DFT results

Compound & Symmetry & System & Functional & Result \\
\hline
trigonal C$_2$MoSi & P3m1 & +2.4% biaxial (10$\bar{1}$0) strain at constant perpendicular cell length & DFT-LDA & mean distance to the nearest neighbour 1.928 Å; shortest distance from C to its first shell of neighbours 1.885 Å; longest distance from C to its first shell of neighbours 2.143 Å \\
orthorhombic Ir$_3$Mn & Cmcm & +2% biaxial (001) strain at constant perpendicular cell length & DFT (PBEsol) & mean distance to the nearest neighbour 2.641 Å; shortest distance from Ir to its first shell of neighbours 2.640 Å; longest distance from Ir to its first shell of neighbours 2.797 Å \\
lautite (AsCuS) & - & +2% biaxial (001) strain at constant perpendicular cell length & r2SCAN meta-GGA & mean distance to the nearest neighbour 2.292 Å; shortest distance from Cu to its first shell of neighbours 2.308 Å; longest distance from Cu to its first shell of neighbours 2.419 Å \\
HgPSeS$_2$ & - & isolated sheet & DFT (PBEsol) & mean distance to the nearest neighbour 2.156 Å; height between the outermost atoms 4.348 Å; lattice constant a 6.298 Å; lattice constant b 6.333 Å; mean distance from the P site to its 3 nearest neighbours 2.087 Å \\
tetragonal ordered HfGe$_{0.5}$Si$_{0.5}$O$_4$ & I$\bar{4}$ & +3% strain along [100], no Poisson relaxation & DFT (PBEsol) & mean distance to the nearest neighbour 1.802 Å; shortest distance from Hf to its first shell of neighbours 2.114 Å; longest distance from Hf to its first shell of neighbours 2.327 Å \\
rhombohedral ordered In$_{1.5}$Al$_{0.5}$O$_3$ & R3 & constrained to the Ga$_3$AlO$_6$ lattice & DFT (PBEsol) & mean distance to the nearest neighbour 1.852 Å; mean distance from the In site to its 6 nearest neighbours 2.067 Å \\
HfTiO4 & Pmc21 & +1.5% biaxial strain in the (100) plane, other dimensions held & r2SCAN meta-GGA & mean distance to the nearest neighbour 1.913 Å; shortest distance from Hf to its first shell of neighbours 1.937 Å; longest distance from Hf to its first shell of neighbours 2.159 Å \\
Hg7S5Se2 & I-4m2 & on the lattice of Cd7S5Se2 & DFT (PBEsol) & mean distance to the nearest neighbour 2.545 Å; mean distance from the Hg site to its 4 nearest neighbours 2.558 Å \\
ScMo2Cr & P2/m & +2% biaxial strain in the (100) plane, other dimensions held & DFT (PBEsol) & mean distance to the nearest neighbour 2.686 Å; shortest distance from Cr to its first shell of neighbours 2.664 Å; longest distance from Cr to its first shell of neighbours 2.771 Å \\
tetragonal Co$_3$GaGeMn$_3$ & P4mm & +2% strain along [001], no Poisson relaxation & DFT (PBEsol) & mean distance to the nearest neighbour 2.450 Å; shortest distance from Co to its first shell of neighbours 2.428 Å; longest distance from Co to its first shell of neighbours 2.697 Å \\
SnSe & - & sheet, on the lattice of GeSe & DFT (PBEsol) & mean distance to the nearest neighbour 2.719 Å; height between the outermost atoms 3.399 Å; mean distance from the Sn site to its 5 nearest neighbours 2.872 Å \\
Cd3Pb2SiCl18 & - & sheet, on the lattice of Zn3Pb2SiCl18 & r2SCAN meta-GGA & mean distance to the nearest neighbour 2.455 Å; height between the outermost atoms 3.055 Å; mean distance from the Cd site to its 6 nearest neighbours 2.605 Å \\
tetragonal Pb$_4$Se$_5$Sn & I4/mmm & +2% biaxial (001) strain at constant perpendicular cell length & DFT (PBE) & mean distance to the nearest neighbour 3.071 Å; shortest distance from Pb to its first shell of neighbours 3.071 Å; longest distance from Pb to its first shell of neighbours 3.157 Å \\
orthorhombic lanthanum dititanate & Cmc2$_1$ & under +3.6% shear between [010] and [100] & r2SCAN meta-GGA & mean distance to the nearest neighbour 1.969 Å; shortest distance from La to its first shell of neighbours 2.412 Å; longest distance from La to its first shell of neighbours 3.100 Å \\
TiSn2PtS8 & P2/m & -2.25% uniaxial strain along [100], other dimensions held & PBE+D3(BJ) & mean distance to the nearest neighbour 2.440 Å; shortest distance from Pt to its first shell of neighbours 2.390 Å; longest distance from Pt to its first shell of neighbours 2.395 Å \\
SnS2 & I-42d & +3.6% shear strain between [001] and [110] & DFT-LDA & mean distance to the nearest neighbour 2.397 Å; shortest distance from Sn to its first shell of neighbours 2.395 Å; longest distance from Sn to its first shell of neighbours 2.406 Å \\
cubic SrZn$_{13}$ & Fm$\bar{3}$c & -3% biaxial (001) strain at constant perpendicular cell length & DFT (PBEsol) & mean distance to the nearest neighbour 2.516 Å; shortest distance from Zn to its first shell of neighbours 2.439 Å; longest distance from Zn to its first shell of neighbours 2.909 Å \\
tetragonal CoFe$_2$Ni & P4/mmm & +1% biaxial (001) strain at constant perpendicular cell length & DFT-LDA & mean distance to the nearest neighbour 2.418 Å; shortest distance from Co to its first shell of neighbours 2.412 Å; longest distance from Co to its first shell of neighbours 2.438 Å \\
platinum diselenide & - & sheet, constrained to the PtS$_2$ lattice & DFT (PBEsol) & mean distance to the nearest neighbour 2.472 Å; height between the outermost atoms 2.794 Å; mean distance from the Se site to its 3 nearest neighbours 2.472 Å \\
monoclinic ordered Sn$_{0.25}$Ge$_{0.75}$Te & Pm & +3% biaxial (001) strain at constant perpendicular cell length & rev-vdW-DF2 & mean distance to the nearest neighbour 2.816 Å; shortest distance from Te to its first shell of neighbours 2.767 Å; longest distance from Te to its first shell of neighbours 3.470 Å \\
tetragonal CdLi$_2$SiTe$_4$ & I$\bar{4}$ & under +4.5% shear between [100] and [001] & DFT (PBE) & mean distance to the nearest neighbour 2.640 Å; shortest distance from Te to its first shell of neighbours 2.537 Å; longest distance from Te to its first shell of neighbours 2.870 Å \\
triclinic ordered AlTa$_{0.5}$Nb$_{0.5}$N$_2$O & P1 & +2% biaxial (001) strain at constant perpendicular cell length & DFT (PBE) & mean distance to the nearest neighbour 1.859 Å; shortest distance from Al to its first shell of neighbours 1.790 Å; longest distance from Al to its first shell of neighbours 1.942 Å \\
hexagonal Fe$_3$Se$_3$Tl & P6$_3$/m & constrained to the Fe$_3$TlTe$_3$ lattice & DFT (PBE) & mean distance to the nearest neighbour 2.608 Å; mean distance from the Se site to its 4 nearest neighbours 2.475 Å \\
Sn3GeS8 & P2/m & on the lattice of Sn3GeSe8 & rev-vdW-DF2 & mean distance to the nearest neighbour 2.591 Å; mean distance from the S site to its 3 nearest neighbours 2.616 Å \\